DFT results

TiMoFe4 (F-43m); r2SCAN; E_f: 0.0 eV atom⁻¹
RbCuCl2 (R-3m); r2SCAN+rVV10; E_f: -1.4 eV atom⁻¹
HgMnCl4 (R-3m); r2SCAN+U+rVV10; E_f: -1.2 eV atom⁻¹
Y8CoIr2 (C2/m); r2SCAN; E_f: -0.4 eV atom⁻¹
Nb3VW4 (P4/mmm); r2SCAN; E_f: 0.0 eV atom⁻¹
Ag2PuO4 (Cmmm); r2SCAN+U; E_f: -1.5 eV atom⁻¹
Ba2PdAuAl4 (Amm2); r2SCAN; E_f: -0.6 eV atom⁻¹
LaNi3Ga (Imma); r2SCAN; E_f: -0.4 eV atom⁻¹
HfMoMn (Imma); r2SCAN; E_f: -0.1 eV atom⁻¹
RhCu (Pmmn); r2SCAN; E_f: 0.1 eV atom⁻¹
Rh3Ge2 (P-3m1); r2SCAN; E_f: -0.5 eV atom⁻¹
Rb3CeAc2Se6 (C2/m); r2SCAN+rVV10; E_f: -2.1 eV atom⁻¹